Within r²SCAN+D3(BJ), demicheleite-(I) (BiSI) (uniaxially strained by -3% along [100]) is found to have a distance from sulfur to the furthest atom in its first coordination sphere of 2.745 Å and a mean transverse strain ε_trans of 0.768 %.
Within rev-vdW-DF2, TaW5Mo2 (Pm, #6) ((010) biaxial strain, ε = -2%) is found to have a density of states within about 0.2 eV of the Fermi energy of 0.450 states/eV per atom.